Simulation summary

| compound | space group | functional | remark | result |
|---|---|---|---|---|
| hexagonal Y₂O₂S | P3̄m1, trigonal | r²SCAN | - | smallest principal effective mass of holes 0.81 mₑ; effective hole mass m_h* along the direction of largest mass 6.62 mₑ; hole DOS mass 3.11 mₑ; VB1–VB2 splitting at the VBM 0.00 eV; closest approach in energy of the top valence band to the next lower band around the VBM 0.00 eV; abs(E_v↑ − E_v↓) 0.00 eV |
| cubic AsS₃ | I2₁3, cubic | r2SCAN+rVV10 | - | smallest principal effective mass of holes 2.87 mₑ; effective hole mass m_h* along the direction of largest mass 2.87 mₑ; abs(E_v↑ − E_v↓) 0.00 eV; VB1–VB2 splitting at the VBM 0.02 eV |
| hexagonal Ac₃AgSiSe₇ | P6₃, hexagonal | r2SCAN+rVV10 | - | smallest principal effective mass of holes 1.57 mₑ; effective hole mass m_h* along the direction of largest mass 3.75 mₑ; abs(E_v↑ − E_v↓) 0.00 eV; VB1–VB2 splitting at the VBM 0.15 eV |
| Sb(SO4)F3 | P213 | r2SCAN+rVV10 | or more | smallest principal effective mass of holes 50.00 mₑ; effective hole mass m_h* along the direction of largest mass 50 mₑ |
| rhombohedral KLaS₂ | R3̄m, rhombohedral | r2SCAN+rVV10 | - | smallest principal effective mass of holes 1.42 mₑ; effective hole mass m_h* along the direction of largest mass 4.06 mₑ; abs(E_v↑ − E_v↓) 0.00 eV; VB1–VB2 splitting at the VBM 0.00 eV |
| BaGa4Se7 | Pc | r2SCAN+rVV10 | - | smallest principal effective mass of holes 0.41 mₑ; effective hole mass m_h* along the direction of largest mass 3.48 mₑ; abs(E_v↑ − E_v↓) 0.00 eV; VB1–VB2 splitting at the VBM 0.15 eV |
| LiGaSe2 | P41212 | r2SCAN+rVV10 | - | smallest principal effective mass of holes 0.78 mₑ; effective hole mass m_h* along the direction of largest mass 1.56 mₑ; abs(E_v↑ − E_v↓) 0.00 eV; VB1–VB2 splitting at the VBM 0.12 eV |
| rhombohedral NaYS₂ | R3̄m, rhombohedral | r2SCAN+rVV10 | - | smallest principal effective mass of holes 0.98 mₑ; effective hole mass m_h* along the direction of largest mass 1.74 mₑ; abs(E_v↑ − E_v↓) 0.00 eV; VB1–VB2 splitting at the VBM 0.00 eV |
| CaO | P63/mmc | r²SCAN | - | smallest principal effective mass of holes 0.50 mₑ; effective hole mass m_h* along the direction of largest mass 3.56 mₑ; VB1–VB2 splitting at the VBM 0.39 eV |
| rhombohedral SrCaS₂ | R3̄m, rhombohedral | r2SCAN+rVV10 | - | smallest principal effective mass of holes 0.91 mₑ; effective hole mass m_h* along the direction of largest mass 0.92 mₑ; abs(E_v↑ − E_v↓) 0.00 eV; VB1–VB2 splitting at the VBM 0.02 eV |
| cubic Cs₂Ge₂Se₅ | P4̄3m, cubic | r2SCAN+rVV10 | - | smallest principal effective mass of holes 11.57 mₑ; effective hole mass m_h* along the direction of largest mass 11.57 mₑ; abs(E_v↑ − E_v↓) 0.00 eV; VB1–VB2 splitting at the VBM 0.00 eV |
| GeSiSe4 | I-4 | r2SCAN+rVV10 | - | smallest principal effective mass of holes 1.02 mₑ; effective hole mass m_h* along the direction of largest mass 1.10 mₑ; abs(E_v↑ − E_v↓) 0.00 eV; VB1–VB2 splitting at the VBM 0.34 eV |
| monoclinic CsGeSe₂ | C2/m, monoclinic | r2SCAN+rVV10 | - | smallest principal effective mass of holes 2.22 mₑ; effective hole mass m_h* along the direction of largest mass 10.64 mₑ; abs(E_v↑ − E_v↓) 0.00 eV; VB1–VB2 splitting at the VBM 0.24 eV |
| hexagonal La₃CuSiSe₇ | P6₃, hexagonal | r2SCAN+rVV10 | - | smallest principal effective mass of holes 1.33 mₑ; effective hole mass m_h* along the direction of largest mass 4.98 mₑ; abs(E_v↑ − E_v↓) 0.00 eV; VB1–VB2 splitting at the VBM 0.15 eV |
| Y3AgSiSe7 | P63 | r2SCAN+rVV10 | - | smallest principal effective mass of holes 0.68 mₑ; effective hole mass m_h* along the direction of largest mass 2.98 mₑ; abs(E_v↑ − E_v↓) 0.00 eV; VB1–VB2 splitting at the VBM 0.38 eV |
| monoclinic Mg₁₀Ni₅Sc₄O₂₁ | C2/m, monoclinic | a calculation of effective masses (r2SCAN on HSE06's structure, without spin-orbit coupling) | - | smallest principal effective mass of holes 21.86 mₑ; hole DOS mass 16.56 mₑ; VB1–VB2 splitting at the VBM 0.03 eV; closest approach in energy of the top valence band to the next lower band around the VBM 0.00 eV; abs(E_v↑ − E_v↓) 0.00 eV |
| rhombohedral SrMgS₂ | R3̄m, rhombohedral | r2SCAN+rVV10 | - | smallest principal effective mass of holes 0.36 mₑ; effective hole mass m_h* along the direction of largest mass 1.16 mₑ; abs(E_v↑ − E_v↓) 0.00 eV; VB1–VB2 splitting at the VBM 0.23 eV |